Simulation summary

| compound | case | method | remark | result |
|---|---|---|---|---|
| Si(100)-(2×1) slab fully H-capped at the dimers, one H per dimer atom | etch step (*O)(*Si)(*SiH)SiH + H(g) → (*O)(*Si)SiH2 + *SiH• (H• breaking the Si-Si dimer bond; O inserted in one of its back bonds), 1.18 nm^2 surface supercell | RPBE//r2SCAN+rVV10 | not checked against measurements | E(product) − E(separated reactants) -1.22 eV |
| α-SiO2(0001) (quartz) bearing 9.7 geminal Si-OH groups per nm² | ordered monolayer of the aminosilane C15H35NOSi (O-H* + R-SiMe2(NMe2) → O-SiMe2R* + HNMe2, R = 11-hydroxyundecyl) | rev-vdW-DF2 | this kind of calculation missed its lab check | energetically most favorable coverage on a per-molecule basis (out of 1.95, 2.44 and 3.25) 1.95 molecules/nm² |
| amorphous InGaZnO4 of low density (5.53 g/cm³) | O atom (bonded to 2 In and 2 Zn; 2.92 Å from the defect) at interstitial H (charge -1; as H on metal; nearest metals Zn at 1.8 Å, In at 1.9 Å, Ga at 2.6 Å, Zn at 2.7 Å and Ga at 3.4 Å) | r²SCAN | such values missed their lab check; a learned potential made the glass; usually not the lowest form at this charge | ¹⁷O quadrupolar coupling constant C_Q -2.99 MHz; quadrupolar asymmetry parameter ηQ 0.31 |
| beta-Si3N4 | vanadium substituting for Si, overall spin moment 2 μB when the defect charge is -1, 3 μB when it is -2 | HISS | this method missed its lab check | double acceptor level (-1/-2) above Ev 5.50 eV; double acceptor level (-1/-2) below Ec 1.12 eV |
| dissociation of adsorbed CCCCC into adsorbed CCCC and adsorbed C on the Si-terminated (112) surface of tetragonal MoSi2 | - | rev-vdW-DF2 | not checked against measurements; the surface itself rearranges | reaction energy with each species adsorbed separately 0.89 eV |
| clean m-HfO2(-111) | reaction Hf* + 4 CH3COOH(g) → Hf vacancy holding 4 H + Hf(CH3COO)4(g) at a top Hf atom (originally bonded to 6 O), 1.31 nm^2 surface supercell | r2SCAN+rVV10 | this method missed its lab check on which materials etch; the last uptake includes an O atom's return to its site | overall reaction energy per removed atom -2.25 eV |
| reaction RuO(PhEt)* → RuO* + PhEt* on Ru(10-15) | PhEt: ethylbenzene | optB88-vdW//rev-vdW-DF2 | this method puts whole depositions too far uphill | reaction energy with each species adsorbed separately -0.28 eV |
| a single Cu adatom on one layer of pseudomorphic Cu on Mo(110) | - | transition-state theory on r2SCAN+rVV10 | not checked against measurements; it's partly embedded in the top layer; the added element's arrangement is assumed | adatom hop rate per path along the easy diffusion direction at 25 °C 110000 s⁻¹; adatom hop rate per path along the easy diffusion direction at 100 °C 3.9e+06 s⁻¹; adatom hop rate per path along the easy diffusion direction at 250 °C 2.1e+08 s⁻¹; adatom hop rate per path along the easy diffusion direction at 400 °C 2e+09 s⁻¹ |